Simulation summary

compound, symmetry, theory, remark, E_form [eV/atom]
triclinic Be2H3BO5, "P1, no. 1", LDA, doubtful: it includes the strain energy of another functional's geometry, -2.3
orthorhombic La-Zn-Ga compound LaZn5Ga2, "Immm, no. 71", PBEsol, -, -0.3
orthorhombic Ba3Mg6Pt3Ag2Au, "Fmm2, no. 42", PBEsol, -, -0.5
HgB2SnO6, R-3, PBEsol, -, -1.8
rhombohedral ordered Sr0.5Ca0.5Sn3, "R-3m, no. 166", r2SCAN, -, -0.4
monoclinic Al2AsN, "Cm, no. 8", PBEsol, -, -0.8
monoclinic ordered Zr1.5Ti0.5Ni2InSb, "C2, no. 5", r2SCAN, -, -0.7
monoclinic Ba-Ag-Sn compound Ba3Ag2Sn2, "C2/m, no. 12", PBEsol, -, -0.5